Simulation summary

Within r2SCAN, Sc_Y in Y2Rh2In (space group C2/m) (1 out of 12) is found to have a ΔE_sub of 0.21 eV.
Ni_Ga in Cr2GaC MAX phase (1 out of 8) was studied in PBEsol, where its ΔE_sub equals 0.64 eV.
Within r2SCAN, Sn_Bi (site 1 of 2) in Sc4AsSbBi2 (space group P2/m) (1 out of 8) is found to have a ΔE_sub of 0.80 eV.
Within PET-OMAD-S (machine-learned potential), Sb_Ge in SiGe (space group Pnnm) (1 out of 16) is found to have a ΔE_sub of 0.79 eV.
Within MACE-MPA-0 (machine-learned potential), Lu_Y in Mg3Y3CuSi2 (space group P-62m) (1 out of 9) is found to have a ΔE_sub of 0.17 eV.
Within PET-OMat-S (machine-learned potential), Ge_Al in LaAg6Al2 (space group P4/mmm) (1 out of 8) is found to have a ΔE_sub of -0.37 eV.
Hg_Cd in wurtzite CdSe (1 out of 18) was studied in r²SCAN+D3(BJ)-ATM (remark: doubtful: it includes the strain energy of another functional's geometry), where its ΔE_sub equals 1.04 eV.
Within SOGGA, Fe_Mo in Ta3Mo2Rh (space group P4/mmm) (1 out of 8) is found to have a ΔE_sub of 0.27 eV.
Within PET-OMat-S (machine-learned potential), Sn_In (site 6 of 7) in In7P4As2Sb (space group Imm2) (1 out of 14) is found to have a ΔE_sub of 0.61 eV.
Within PBEsol, Sb_Si (site 1 of 2) in SrCaAuSi3 (space group Fmmm) (1 out of 12) is found to have a ΔE_sub of 0.51 eV.
Ge_As (site 6 of 6) in Al7PAs6 (space group Cm) (1 out of 18) was studied in LDA (remark: doubtful: it includes the strain energy of another functional's geometry), where its ΔE_sub equals 1.90 eV.
Within rVV10, As_S (next to 2 Mo and 1 V) in ZrMo2VS8 (space group Pmm2) (1 out of 16) is found to have a ΔE_sub of 1.78 eV.